{"formula": "polar orthorhombic HfO2", "sg": "Pca21", "case": "(Ta(Hf) + Mg(Hf)) complex, charge -2, spin 1/2, about C1 symmetry, nucleus: Hf with 7 O at 2.05 to 2.25 Å, 3.56 Å from the atom with the most spin", "xc": "r2SCAN on HSE06 geometries", "remark": "hardly checked against measurements for such a metal; the electron may be partly the host's own; the isotropic part lacks core polarization", "¹⁷⁷Hf isotropic hyperfine parameter a_iso [MHz]": 7.55, "axial part (A∥ − A_iso)/2 of the ¹⁷⁷Hf hyperfine tensor [MHz]": -0.25}
{"formula": "HfZrO4", "sg": "Pc", "case": "(N(O) + La(Zr)) complex, polar orthorhombic phase, Hf and Zr in alternate (001) planes, charge +1, spin 1/2, on the O site with 2 Hf and 2 Zr at a mean 2.19 Å, about C1 symmetry, nucleus: Hf with 7 O at 1.99 to 2.45 Å and 1 N at 2.14 Å, 2.14 Å from the atom with the most spin", "xc": "DD-PBE0 on HSE06 geometries", "remark": "the isotropic part lacks core polarization", "¹⁷⁷Hf isotropic hyperfine parameter a_iso [MHz]": -16.7, "axial part (A∥ − A_iso)/2 of the ¹⁷⁷Hf hyperfine tensor [MHz]": -0.43}